| formula | symmetry | theory | theoretical band gap [eV] |
|---|---|---|---|
| Sc8AsSe4S3 | R-3m, rhombohedral | r2SCAN | 0.00 |